DFT results

r2SCAN run on InAl3P4 [#215], Mo interstitial, ordered alloy finished: QTAIM charge of the Mo atom with the defect in the +3 charge state = 0.81 e, QTAIM charge of the Mo atom with the defect in the +2 charge state = 0.50 e, QTAIM charge of the Mo atom with the defect in the +1 charge state = 0.17 e, QTAIM charge of the Mo atom with the defect in the 0 charge state = -0.10 e